At the HSE06@PBE level, the (100) surface plane of CdZn2S2Se (I-4m2) (4.0-Å-thick slab) shows a conduction band minimum below the vacuum level of 3.3 eV.
At the GGA-PBEsol level, HfTi2SnO8 (P3m1) shows a mean atomic volume of 27 Å^3/atom.